DFT results

Crystal	System	Method	Remark	Result
amorphous gallium-zinc oxide (1:2 Ga:Zn)	O atom (bonded to 1 Ga and 3 Zn; 3.24 Å from the defect) at interstitial H (charge -1; as a hydroxyl; nearest metals Ga at 2.3 Å, Zn at 2.4 Å, Ga at 2.6 Å, Ga at 2.7 Å and Zn at 2.8 Å)	r2SCAN meta-GGA	such values missed their lab check; a learned potential made the glass; it may ionize in a larger cell; metals trap two of the electrons, and in HSE06 such forms are almost never as stable as charge +1	quadrupole coupling C_Q of ¹⁷O 2.79 MHz; field-gradient asymmetry η 0.57
amorphous In-Zn oxide (In:Zn = 1:5)	Zn atom (bonded to 4 O at 1.91 to 2.02 Å), defect-free, quenched sample 5	r2SCAN meta-GGA	such values missed their lab check; a learned potential made the glass	quadrupole coupling C_Q of ⁶⁷Zn -15.6 MHz; field-gradient asymmetry η 0.44